compound, symmetry, method, result
ordered Cd0.5Hg0.5Te, #25, MACE-MPA-0 (machine-learned potential), ΔHf -0.34 eV/atom
MgZnCd2Te4, Pm, WC, mh* (harmonic average over directions) 0.237 mₑ